Simulation summary

Formula  Case  Theory  Shortest Mg-Ir distance from the solute [angstrom]  Shortest Mg-Al distance from the solute [angstrom]  q_Bader of the Mg solute [e]  Magnesium solute atomic volume from Voronoi analysis [Å³]
Mg→Al substitution (Mg in place of Al) at the Σ3 (111)[1-10] symmetric tilt GB in CsCl-structure IrAl  most energetically favourable site, 1 impurity atom per 0.62 nm²  DFT (r2SCAN)  2.81  3.12  1.64  17.8